DFT results

tetragonal NiAgIn4 in P4/mmm, #123 was studied in r2SCAN (remark: metallic, and in good metals electrons carry most of the heat), where its electronic thermal conductivity by Wiedemann Franz at 300 K equals 96 W/(m K), its bulk over shear modulus equals 2.37, its longitudinal sound speed equals 3.78 km/s, its transverse sound speed equals 1.96 km/s, its mean sound speed equals 2.20 km/s, its Debye temperature equals 235 K and its minimum lattice thermal conductivity equals 0.55 W/(m K). cubic PdGa2 in Fm-3m, #225 was studied in r2SCAN (remark: metallic, and in good metals electrons carry most of the heat), where its electronic thermal conductivity by Wiedemann Franz at 300 K equals 57 W/(m K), its bulk over shear modulus equals 5.75, its longitudinal sound speed equals 4.17 km/s, its transverse sound speed equals 1.57 km/s, its mean sound speed equals 1.78 km/s, its Debye temperature equals 205 K and its minimum lattice thermal conductivity equals 0.61 W/(m K). Within r2SCAN, cubic TiTc in Pm-3m, #221 (remark: metallic, and in good metals electrons carry most of the heat) is found to have an electronic thermal conductivity by Wiedemann Franz at 300 K of 90 W/(m K), a bulk over shear modulus of 2.98, a longitudinal sound speed of 6.19 km/s, a transverse sound speed of 2.98 km/s, a mean sound speed of 3.35 km/s, a Debye temperature of 406 K and a minimum lattice thermal conductivity of 1.1 W/(m K). Within r2SCAN, trigonal Zr2O in P-31m, #162 (remark: metallic, and in good metals electrons carry most of the heat) is found to have an electronic thermal conductivity by Wiedemann Franz at 300 K of 16 W/(m K), a bulk over shear modulus of 1.79, a longitudinal sound speed of 6.55 km/s, a transverse sound speed of 3.71 km/s, a mean sound speed of 4.12 km/s, a Debye temperature of 488 K and a minimum lattice thermal conductivity of 1.2 W/(m K). Within r2SCAN, tetragonal LaMg2Ag2 in I4/mmm, #139 (remark: metallic, and in good metals electrons carry most of the heat) is found to have an electronic thermal conductivity by Wiedemann Franz at 300 K of 39 W/(m K), a bulk over shear modulus of 4.14, a longitudinal sound speed of 3.63 km/s, a transverse sound speed of 1.55 km/s, a mean sound speed of 1.76 km/s, a Debye temperature of 181 K and a minimum lattice thermal conductivity of 0.45 W/(m K). Within r2SCAN, tetragonal Pd5TlAs in P4/mmm, #123 (remark: metallic, and in good metals electrons carry most of the heat) is found to have an electronic thermal conductivity by Wiedemann Franz at 300 K of 51 W/(m K), a bulk over shear modulus of 2.87, a longitudinal sound speed of 4.37 km/s, a transverse sound speed of 2.13 km/s, a mean sound speed of 2.39 km/s, a Debye temperature of 280 K and a minimum lattice thermal conductivity of 0.74 W/(m K). Within r2SCAN, cubic Y2MgAl in Fm-3m, #225 (remark: metallic, and in good metals electrons carry most of the heat) is found to have an electronic thermal conductivity by Wiedemann Franz at 300 K of 24 W/(m K), a bulk over shear modulus of 1.44, a longitudinal sound speed of 5.37 km/s, a transverse sound speed of 3.23 km/s, a mean sound speed of 3.57 km/s, a Debye temperature of 363 K and a minimum lattice thermal conductivity of 0.77 W/(m K). Mg2Ru5B4 in Pbam was studied in r2SCAN (remark: metallic, and in good metals electrons carry most of the heat), where its electronic thermal conductivity by Wiedemann Franz at 300 K (PBEsol) equals 25 W/(m K), its bulk over shear modulus equals 1.92, its longitudinal sound speed equals 7.20 km/s, its transverse sound speed equals 4.00 km/s, its mean sound speed equals 4.45 km/s, its Debye temperature equals 593 K and its minimum lattice thermal conductivity equals 1.7 W/(m K).